Simulation summary

With PBE, we obtain for Al$_2$GaIn$_2$PAs$_4$ in #8 a mean electron mass of 0.05 m_e.
Calculations on Ge2Bi2Te5 in Cm with PBEsol (remark: doubtful: the gap is so narrow that the bands may be inverted) yield a mean electron mass of 0.17 m_e.
Calculations on InGa2Al3P6 in Cm with PBE+D4 yield a mean electron mass of 0.25 m_e.
With LDA, we obtain for a sheet of In2BrI in Amm2 (2 layers) a mean electron mass of 0.19 m_e.
With PBE+D3, we obtain for Al$_5$Ga$_3$Sb$_8$ in #8 a mean electron mass of 0.05 m_e.
Calculations on Ta2NbVO10 in Pm with PBEsol (remark: doubtful) yield a mean electron mass of 1.94 m_e.
Calculations on Zr$_2$SrBaO$_6$ in #44 with PBEsol yield a mean electron mass of 0.66 m_e.
Calculations on Al$_2$In$_2$As$_3$Sb in #38 with PBEsol (remark: doubtful: the gap is so narrow that the bands may be inverted) yield a mean electron mass of 0.03 m_e.
Calculations on a sheet of SnGeSSe in #6 (2-layer) with GLLB-SC (remark: doubtful) yield a mean electron mass of 0.58 m_e.
Calculations on ZnLi$_2$SiGeO$_6$ in #3 with r2SCAN yield a mean electron mass of 0.49 m_e.
Calculations on GaInC$_3$N$_6$ in #161 with r2SCAN yield a mean electron mass of 0.88 m_e.
Calculations on a sheet of bismuth telluride in #166 (2-layer) with PBE+D3(BJ) yield a mean electron mass of 0.08 m_e.
Calculations on Mo$_3$WSe$_6$Te$_2$ in #6 with optB88-vdW yield a mean electron mass of 0.78 m_e.
Calculations on CdZnK$_2$O$_3$ in #4 with PBEsol yield a mean electron mass of 0.21 m_e.
With LDA, we obtain for Sb8Se3S9 in Pm a mean electron mass of 0.39 m_e.
Calculations on Cr2TaNbO8 in Imm2 with PBE+rVV10L+U (remark: doubtful) yield a mean electron mass of 1.57 m_e.
With revPBE+D3(BJ), we obtain for a sheet of Pb$_3$MgI$_8$ in #10 (1 layer thick) a mean electron mass of 0.32 m_e.
Calculations on PtZrS$_4$ in #74 with PBE yield a mean electron mass of 0.42 m_e.
With optB88-vdW, we obtain for Mo$_2$W$_2$TeS$_3$Se$_4$ in #6 (remark: doubtful) a mean electron mass of 0.66 m_e.
With PBE, we obtain for Al4AsPSb2 in Cm a mean electron mass of 0.36 m_e.
With PBEsol, we obtain for Al$_2$B$_2$PN$_3$ in #42 a mean electron mass of 0.33 m_e.
Calculations on Na3InCo2O6 in C2/m with PBEsol yield a mean electron mass of 1.97 m_e.
With PBE, we obtain for CdMgCaS$_3$ in #189 a mean electron mass of 0.26 m_e.
With PBE, we obtain for Sn$_2$GeSiO$_8$ in #12 a mean electron mass of 0.21 m_e.